formula	symmetry	case	method	remark	result
isolated AlN(0001) slab of 6 cation planes built from the P6_3mc wurtzite phase	-	2×2 supercell, 3 NH2⁻ adsorbed on the positive surface and as many H⁺ on the negative surface per 33 Å² cell	LDA on r²SCAN+rVV10 geometries	not checked against measurements	E_surf (mean of both faces, relative to the crystal and free NH3 at 0 K) 0.4 J/m^2; E − E(bulk P63mc wurtzite + free NH3) at 0 K 76.7 meV per cation; NH3 adsorption energy per pair of charges placed on the faces, relative to the clean slab (negative if exothermic) -4.532 eV
Y5Pd2In4	Pbam	r2SCAN structure, axes c < a < b	HSE06	-	areal ballistic conductance for transport normal to the (001) plane 0.402 ×10¹⁵ S/m²; areal ballistic conductance for transport normal to the (100) plane 0.263 ×10¹⁵ S/m²; areal ballistic conductance for transport normal to the (010) plane 0.188 ×10¹⁵ S/m²; areal ballistic conductance for transport normal to the (110) plane 0.255 ×10¹⁵ S/m²; areal ballistic conductance for transport normal to the (101) plane 0.405 ×10¹⁵ S/m²; areal ballistic conductance for transport normal to the (011) plane 0.400 ×10¹⁵ S/m²